Calculated properties

We ran r²SCAN+rVV10 on one adsorbed P atom on an W(110) substrate and found that its distance to the nearest W atom (at its lowest site) is 2.38 Å, its height above the clean surface's outermost atom (at its lowest site) is 1.71 Å, its Bader charge (at its lowest site) is -0.84 e and its magnitude of its Hirshfeld spin moment (at its lowest site) is 0.00 μB.